Calculated properties

## alpha-Al2O3 in #167, hydrogen at an interstitial site, charge 0, spin 1/2, about S6 symmetry, nucleus: O with 4 Al at 1.86 to 1.97 Å, 4.64 Å from the atom with the most spin, mean of 6 alike
r2SCAN on HSE06 geometries results
remark: this charge is never the stable one
¹⁷O quadrupole coupling constant: 2.23 MHz
Voronoi spin population of the atom: 0.002 electrons

## α-quartz SiO2 in P3221, Au on Si's site, charge -2, spin 1/2, about C1 symmetry, nucleus: O with 1 Si at 1.56 Å and 1 Au at 2.22 Å, 2.22 Å from the atom with the most spin
DFT-HSE06 results
remark: the sign means little, as η is near 1
¹⁷O quadrupole coupling constant: -4.05 MHz
η_EFG: 0.92

## baddeleyite-type HfO2, hydrogen at an interstitial site complexed with hydrogen at an interstitial site, charge -1, spin 1/2, about Ci symmetry, nucleus: O with 4 Hf at 2.13 to 2.24 Å, 4.08 Å from the atom with the most spin, mean of 2 alike
r2SCAN on HSE06 geometries results
remark: this charge is never the stable one
¹⁷O quadrupole coupling constant: -0.61 MHz
Voronoi spin population of the atom: 0.007 electrons

## InGaZnO4 in P2/m, Ag on Ga's site, Ga and Zn ordered in rows, charge -1, spin 1/2, about Cs symmetry, nucleus: O with 1 Ag at 2.09 Å and 3 In at 2.16 to 2.19 Å, 2.09 Å from the atom with the most spin
r2SCAN on HSE06 geometries results
¹⁷O quadrupole coupling constant: -2.01 MHz
Voronoi spin population of the atom: 0.123 electrons

## HfZrO4 in Pc, interstitial O next to interstitial O, polar orthorhombic phase, Hf and Zr in alternate (001) planes, charge -1, spin 1/2, about C1 symmetry, nucleus: O with 1 O at 2.01 Å, 2 Hf at 2.06 to 2.46 Å and 1 Zr at 2.10 Å, part of the defect and with the most spin
r2SCAN on HSE06 geometries results
remark: this charge is never the stable one
¹⁷O quadrupole coupling constant: -7.66 MHz
Voronoi spin population of the atom: 0.520 electrons

## monoclinic ZrO2 in P21/c, interstitial O, charge +1, spin 1/2, about C1 symmetry, nucleus: O with 1 O at 1.36 Å and 3 Zr at 2.19 to 2.79 Å, part of the defect and with the most spin
PBEsol on HSE06 geometries results
remark: this charge is never the stable one; the sign means little, as η is near 1
¹⁷O quadrupole coupling constant: 12.4 MHz

## β-Ga2O3 in #12, cobalt replacing gallium, charge -1, spin 3/2, on the Ga site with 6 O at a mean 2.00 Å, about Cs symmetry, nucleus: O with 3 Ga at 1.84 to 2.03 Å and 1 Co at 2.09 Å, 2.09 Å from the atom with the most spin, mean of 3 alike
DFT-HSE06 results
remark: the sign means little, as η is near 1
¹⁷O quadrupole coupling constant: -3.24 MHz
η_EFG: 0.93

## B4 ZnO, ruthenium replacing zinc, charge +1, spin 5/2, about C3v symmetry, nucleus: O with 4 Zn at 1.95 to 1.97 Å, 4.98 Å from the atom with the most spin, mean of 9 alike
r2SCAN on HSE06 geometries results
¹⁷O quadrupole coupling constant: -0.21 MHz
Voronoi spin population of the atom: 0.006 electrons

## rutile TiO2 in P42/mnm, interstitial H next to interstitial H, charge +1, spin 1/2, about C1 symmetry, nucleus: O with 3 Ti at 1.85 to 2.04 Å, 2.04 Å from the atom with the most spin
DD-PBE0 on HSE06 geometries results
remark: this charge is never the stable one; the sign means little, as η is near 1
¹⁷O quadrupole coupling constant: -1.28 MHz

## beta-Si3N4, silicon-on-nitrogen antisite complexed with oxygen at an interstitial site, charge 0, spin 1/2, on the N site with 3 Si at a mean 1.74 Å, about C1 symmetry, nucleus: O with 2 Si at 1.63 to 1.65 Å, part of the defect, 2.8 Å from the atom with the most spin
r2SCAN on HSE06 geometries results
remark: this charge is never the stable one
¹⁷O quadrupole coupling constant: -5.33 MHz
Voronoi spin population of the atom: 0.046 electrons

## α-quartz GeO2, hydrogen at an interstitial site, charge 0, spin 1/2, about C1 symmetry, nucleus: O with 2 Ge at 1.74 to 1.82 Å, 1.82 Å from the atom with the most spin
DFT-HSE06 results
remark: this charge is never the stable one; the sign means little, as η is near 1
¹⁷O quadrupole coupling constant: 6.25 MHz
η_EFG: 0.93

## hafnon (HfSiO4), aluminum replacing silicon, charge 0, spin 1/2, about Cs symmetry, nucleus: O with 1 Al at 1.82 Å and 2 Hf at 2.20 to 2.35 Å, with the most spin
r2SCAN on HSE06 geometries results
remark: a lower, rearranged state exists
¹⁷O quadrupole coupling constant: -11.1 MHz
Voronoi spin population of the atom: 0.675 electrons

## hexagonal La2O3 in P-3m1, C on La's site, charge +3, spin 1, about C1 symmetry, nucleus: O with 5 La at 2.70 to 2.79 Å and 2 O at 2.94 to 2.99 Å, with the most spin
r2SCAN on HSE06 geometries results
remark: a lower, rearranged state exists; not fully relaxed
¹⁷O quadrupole coupling constant: -14.7 MHz
Voronoi spin population of the atom: 0.827 electrons

## bixbyite In2O3, magnesium replacing indium complexed with an indium-site vacancy, charge 0, spin 1, on the In site with 6 O at a mean 2.18 Å and the In site with 6 O at a mean 2.19 Å, about C1 symmetry, nucleus: O with 3 In at 2.07 to 2.15 Å, 2.82 Å from the atom with the most spin
r2SCAN on HSE06 geometries results
¹⁷O quadrupole coupling constant: 5.15 MHz
Voronoi spin population of the atom: 0.053 electrons